Calculated properties

r²SCAN run on La2Ru2Cu (C2/c) finished: copper 3d occupation number per atom = 9.7, occupied Cu 3d band center relative to the Fermi level = -2.90 eV